Compound	System	Method	Remark	⁷¹Ga quadrupole coupling C_Q (eQV_zz/h) [MHz]	Electric field gradient asymmetry parameter
melt-quenched amorphous InGaZnO4 (quench rate 3 K/ps)	Ga atom (with a share of the trapped electrons; neighbours O at 1.89, 1.89 and 1.99 Å; nearest metal Zn at 2.50 Å; 1.43 Å from the defect) at an O vacancy holding one H (charge -1; as H on metal; the missing O was bonded to 2 Ga and 1 Zn; nearest metals Zn at 1.4 Å, Ga at 1.4 Å, Ga at 2.0 Å, Zn at 3.4 Å and Zn at 3.7 Å)	r²SCAN	such values missed their lab check; a learned potential made the glass; it may ionize in a larger cell; metals trap two of the electrons, and in HSE06 such forms are almost never as stable as charge +1	-23.8	0.74